DFT results

MoO2Cl2 adsorbed on CH3-terminated Si(111), with one CH3 on each top Si atom, undissociated, 0.87 molecules/nm² by HSE06-D3//r²SCAN+rVV10 (remark: not checked against measurements; the gap nearly closes, so it's sensitive to the cell and method) → adsorption energy (negative if bound) -0.42 eV
monoclinic HfO2 (P21/c), Mg on Hf's site, charge -2, C1 symmetry, atom: the defect's Mg, with 7 O as neighbours by HSE06 at r²SCAN's lattice → single-atom (Einstein) wavenumber (stiffest axis, with all other atoms held) 317 cm-1
α-Al2O3 (#167), Bi substituting for Al, charge +2, atom: Al with 6 O at 1.81 to 2.08 Å, 2.9 Å from the defect by r²SCAN ΔSCF (remark: such values missed their lab check, which had only other elements) → core-level Al 2p binding-energy shift (relative to the perfect crystal) 1.10 eV, initial-state part of the Al 2p shift (relative to the perfect crystal) 1.13 eV, final-state (screening) part of the Al 2p shift (relative to the perfect crystal) -0.03 eV
H2* + I* → HI* + H* on Mo(111) by optB88-vdW//rev-vdW-DF2 (remark: not checked against measurements) → reaction energy (each species adsorbed separately) 1.57 eV
elementary step SiCl2CH3* + * → SiClCH3* + Cl* on tetragonal WSi2(112) with Si termination by rev-vdW-DF2 (remark: this method missed its lab check; no saddle, as the path falls straight to the products) → energy of the proposed path's top above the adsorbed reactant 0.20 eV
amorphous form of InGaZnO4, O atom (neighbours Ga at 1.91 Å (which has 4 O), In at 2.08 Å (4 O), In at 2.16 Å (5 O), Zn at 2.25 Å (6 O); 2.68 Å from the defect) at an O vacancy (charge +1; the missing O was bonded to 2 In and 2 Ga; nearest metals In at 2.0 Å, Ga at 2.1 Å, Ga at 2.3 Å, In at 2.6 Å and Zn at 2.9 Å) by DFT (r2SCAN) (remark: not checked against measurements; a learned potential made the glass; it may ionize in a larger cell; this form is never the stable one in HSE06) → isotropic ¹⁷O hyperfine coupling -60.8 MHz, principal ¹⁷O hyperfine value (smallest in size) -53.2 MHz, principal ¹⁷O hyperfine value (middle in size) -53.9 MHz, principal ¹⁷O hyperfine value (largest in size) -75.4 MHz
gas-phase reaction MoCl5(py) → MoCl5 + pyridine, py: pyridine by a collision-limit estimate on ωB97M(2)//PBE0-D3(BJ) (remark: not checked against measurements) → log10 of an upper bound on the high-pressure rate constant in s⁻¹ (200 °C) 5.9, log10 of an upper bound on the high-pressure rate constant in s⁻¹ (300 °C) 8.1, log10 of an upper bound on the high-pressure rate constant in s⁻¹ (400 °C) 9.7
CuAu-I GaAlAs2, Si substituting for Al, chemically ordered alloy, elemental reservoirs (Δμ_i = 0 for all species) by r²SCAN with HSE06 band edges (remark: not checked against measurements) → formation energy with Fermi level in mid gap 1.34 eV, most stable charge with Fermi level in mid gap 1 e
Rh (#225), Cl substitutional by DFT (r2SCAN) (remark: another form has nearly the same energy) → relaxation volume (216-site supercell) 4.5 Å³, distance from the defect atom to the nearest Rh atom 2.41 Å, displacement of the Cl defect atom from the center of its site 0.52 Å, Bader charge of the Cl defect atom -0.40 e
second transition state in the aqueous oxidation of the Si-H bond of Si(OSiH3)(SiH3)2-H (a cluster model of silicon's native oxide) by peracetic acid, 3 further explicit waters, etchant at 1 mol/L, multistep oxidation; at this point: H-O forms, Si-H breaks, O-O breaks and H transfer by ωB97M-V/SMD//B3LYP-D4 → Si-H Wiberg bond order (bond to the leaving group) 0.61, intrinsic atomic orbital charge on the central Si 0.81 e, intrinsic atomic orbital charge on the leaving H -0.20 e
AlOF in amorphous form, reaction Al(TMEDA)* + 3 F* → Al vacancy + AlF3(TMEDA)(g) (TMEDA = tetramethylethylenediamine) at a top Al atom (originally bonded to 4 F and 2 O), for a reconstructed variant of the surface, lateral cell area 1.39 nm² by RPBE//r²SCAN+rVV10 (remark: not checked against measurements; a state may be metastable; one site of one small amorphous model) → desorption energy of the etch product 1.15 eV
polar orthorhombic (Pca21) ZrO2 with N on 3.12% of the anion sites and compensating vacancies on 1.56% of the O sites, (111) film at +2% biaxial strain, Zr32O61N2 cell, single domain, axis 1 the long one and 3 along the polarization as counted from fluorite by DFT (r2SCAN) (remark: not checked against measurements) → piezoelectric constant e33 -1.12 C/m², piezoelectric constant e31 -2.43 C/m², piezoelectric constant e32 -1.85 C/m², piezoelectric constant e15 -0.36 C/m², piezoelectric constant e24 0.76 C/m²
gas-phase dissociation Rh(hfac)(cod) → Rh(hfac) + cod, cod: 1,5-cyclooctadiene, hfac: hexafluoroacetylacetonato by PBE0-D3(BJ)//ωB97X-D3(BJ) (remark: not checked against measurements; a ground state's spin is unsure) → bond dissociation energy at 0 K 3.83 eV
V_O near the HfO2/Si(001) interface, 1.1 Å into the amorphous HfO2 from interface 1, the upper (001) face of Si against HfO2, total charge +1, reaction: H in the O vacancy → the vacancy + H on a nearby anion by HISS + transition-state theory with a kT/h prefactor (remark: one path at one site in one model; the products have a lower arrangement; not checked against measurements) → log10 of the zero-point-corrected reverse rate per second (at 125 °C) -1.6, log10 of the zero-point-corrected reverse rate per second (at 400 °C) 4.5
amorphous InGaZnO_x (In/Ga/Zn molar ratio 1/3/2), Ga atom (neighbours O at 1.85, 1.86 and 1.90 Å; H at 1.62 Å; nearest metal Ga at 2.83 Å; 1.62 Å from the defect) at an O vacancy holding one H (charge 0; as H on metal; the missing O was bonded to 2 Ga and 1 Zn; nearest metals Ga at 1.8 Å, Ga at 1.9 Å, Zn at 2.6 Å, Ga at 3.5 Å and Zn at 3.6 Å) by LAK on r²SCAN geometries (remark: a learned potential made the glass; this form is never the stable one in HSE06) → net s spin on the atom (in its PAW sphere) 0.045 electrons, net p spin on the atom (in its PAW sphere) 0.044 electrons, net d spin on the atom (in its PAW sphere) 0.000 electrons
AlH3⁻ + C2H4⁺ ion-pair channel of gas-phase AlH3(C2H4) under electron impact by CCSD(T)//ωB97X-D3(BJ) (remark: not checked against measurements) → thermochemical threshold energy at 0 K 10.49 eV
W (Im-3m) by RPBE (remark: not checked against measurements) → electron-phonon coupling constant λ 0.265, transport electron-phonon coupling constant λ_tr 0.267, logarithmic average phonon energy ω_log 18.4 meV; vs expt.: electron–phonon coupling constant 0.28 (by McMillan's formula)
reaction Mo(CO)6(g) + 2/3 Si3H8(g) → MoSi2(s) + 6 CO(g) + 8/3 H2(g) by ωB97M-V with measured sublimation enthalpies and rev-vdW-DF2's formation energy of the solid (remark: this method missed its lab check) → reaction enthalpy at 298 K 0.23 eV
AlHI2* on Al-terminated Al3Ta(110) by r²SCAN+rVV10//rev-vdW-DF2 (remark: the same calculation in rev-vdW-DF2 missed its lab check) → adsorption energy (negative if bound) -2.73 eV, formation energy (against Al(s), HI(g) and H2(g)) -4.18 eV
B-Ta2O5 (C2/c), Re on Ta's site by DD-RSH-CAM (remark: spin-orbit coupling matters here, and is left out; less sure for a partly filled d or f shell; a charge may not be stable) → transition level above valence band (-2/-3) 5.28 eV, transition level below conduction band (-2/-3) 0.37 eV
CH3CNCH2 adsorbed on CoSi2(110) exposing both Co and Si atoms by RPBE//rev-vdW-DF2 (remark: the same calculation in rev-vdW-DF2 missed its lab check) → formation energy (against CH4(g), NH3(g) and H2(g)) 3.94 eV
single-layer MoS2, one impact of a neutral 25 eV Ar atom, incident along the normal, aimed at a point 0.1 Å from the middle of the widest gap between the top atoms, on a line that passes 1.73 Å from S at the top and 1.87 Å from S at the top, slab at 0 K, at the moment of the greatest force on the projectile by PBEsol on r²SCAN geometries (remark: not checked against measurements; one trajectory, not a mean) → potential energy (relative to the slab at rest and the projectile far away) 10.01 eV
the (-111) surface of monoclinic (P21/c) ZrO2, bare, lowest termination found by r²SCAN+rVV10 (remark: not checked against measurements) → surface energy 1.36 J/m²
Ge (#227), full screw dislocation, Burgers vector 1/2⟨110⟩, line along ⟨110⟩, core structure: shuffle set, in the middle of a six-membered ring, dipole array with cores 19 Å apart by DFT (r2SCAN) (remark: not checked against measurements; the cell has little or no gap, so it may not be converged) → core energy (core radius b) 0.495 eV/Å, line energy (core and elastic parts) 0.941 eV/Å
isolated neutral Se–Pb atom pair, projectile: Se, target: Pb at rest, energy: lab frame, scattering: classical, potential: repulsive part, state: lowest found by scalar-relativistic r²SCAN (remark: not checked against measurements) → nuclear stopping cross section (at 138 eV) 284 eV Å², nuclear stopping cross section (at 414 eV) 554 eV Å², nuclear stopping cross section (at 1381 eV) 1060 eV Å², nuclear stopping cross section (at 4143 eV) 1730 eV Å²
bare Cu(111), reaction FC6H4NH2 → C6H5FN* + H* (by C-H scission), 0.88 nm² cell, gas at 10 Pa by transition-state theory on rev-vdW-DF2//r²SCAN+rVV10 (remark: this method missed its lab check on sticking probabilities) → log10 of the rate constant of the reaction from the adsorbed state in s⁻¹ (250 °C) 0.2
SrTiO3 perovskite, film with -1% biaxial strain in the (111) plane, P-1 symmetry, pseudocubic frame with a ≤ b ≤ c, single-domain state at constant strain and 0 K by DFT-LDA (remark: the same calculation in r2SCAN+rVV10 missed its lab check; functionals disagree over twofold along one direction; functionals disagree on whether it's polar; the soft mode is very sensitive to the pseudopotentials; omits the quantum motion that keeps real SrTiO3 non-polar) → mean static permittivity 302, static permittivity normal to the film 323, static permittivity along a 323, static permittivity along b 321, static permittivity along c 263
P21/c ZrO2 with 6.25% of the cations replaced by Ba, charge-balanced by O vacancies at 3.12% site concentration, in-plane cell vectors of the polar phase's (001) plane scaled by +2% biaxial strain, own orientation of lowest energy, one special quasi-random Zr30Ba2O62 cell by r²SCAN+rVV10 (remark: not checked against measurements) → mean static permittivity (at fixed strain) 19.9, static permittivity normal to the film (at fixed strain, with its long axis in the film's plane and its twofold axis in the film's plane) 22.0, mean optical permittivity 4.80, lowest principal static permittivity (at fixed strain) 17.0, middle principal static permittivity (at fixed strain) 20.6, highest principal static permittivity (at fixed strain) 22.2
the aqueous cleavage of the In-N bond of [In(OH)3-NH2]⁻ (a cluster model of InN in an alkali) by water, 3 further explicit waters, in pure water, hydrolysis by r²SCAN-D4/SMD//B3LYP-D4 (remark: this method missed its lab check; the change with temperature is unreliable; the metal has fewer neighbors than in many solids, so may react far more easily than its film; the metal may hold too few waters; ωB97M-V's barriers on metals are below measured ones) → log10 of the Eyring rate per bond in s⁻¹ (80 °C, in pure water) 8.2, log10 of the Eyring rate per bond in s⁻¹ (160 °C, in pure water) 9.2
amorphous In-Ga oxide (In:Ga = 3:1), 54 In atoms, defect-free, quenched sample 3 by DFT (r2SCAN) (remark: such values missed their lab check, which had only other elements; a learned potential made the glass) → mean size of the quadrupole coupling C_Q of ¹¹⁵In (over all) 215 MHz, mean size of the quadrupole coupling C_Q of ¹¹⁵In (over the 20 bonded to 5 O) 224 MHz, mean size of the quadrupole coupling C_Q of ¹¹⁵In (over the 33 bonded to 6 O) 212 MHz
amorphous Si3N4 with NH2 and NH site densities of 4.3 and 4.3 nm⁻², respectively, vs. amorphous SiO2 with an OH site density of 4.1 nm⁻², initial uptake of HfCl4 with no inhibitor, under 10 Pa of precursor by transition-state theory on optB88-vdW//r²SCAN+rVV10 (no better than guessing on published processes) (remark: r2SCAN+rVV10 missed its lab check on sticking probabilities; first steps on ideal surfaces, not a film's selectivity; one patch of a glass that a learned potential made; the slab has a lower form; this approach missed its lab check on selectivity; uptake on Si3N4 may be too high) → log10 of the uptake rate on Si3N4 over that on SiO2 (150 °C) 0.0, log10 of the uptake rate on Si3N4 over that on SiO2 (250 °C) 0.0, log10 of the uptake rate on Si3N4 over that on SiO2 (350 °C) 0.1
polar orthorhombic (Pca21) HfO2 with Si on 3.12% of the cation sites and uncompensated vacancies on 1.56% of the O sites, stress-free, one quasi-random Hf31SiO63 cell by DFT-LDA (remark: not checked against measurements) → lattice constant a 5.181 Å, lattice constant b 4.961 Å, lattice constant c 4.969 Å